DFT results

crystal & symmetry & method & result \\
\hline
tetragonal BaAuF$_4$ & I4/mcm & r2SCAN & elastic constant (C11) 67.5 GPa; elastic constant (C12) 51.0 GPa; elastic constant (C13) 48.6 GPa; elastic constant (C33) 80.0 GPa; elastic constant (C44) 16.7 GPa; elastic constant (C66) 21.1 GPa \\
tetragonal AgAuZn$_5$ & P4/mmm & r2SCAN & wavelength (dip in reflectance) 690 nm; reflectance (dip in reflectance) 79 % \\
cubic Al$_3$TiN$_4$ & Pm$\bar{3}$m & r2SCAN & wavelength (dip in reflectance) 610 nm; reflectance (dip in reflectance) 0.0 % \\
tetragonal CaYSi$_4$ & I$\bar{4}$m2 & r2SCAN & formation energy -0.49 eV per atom \\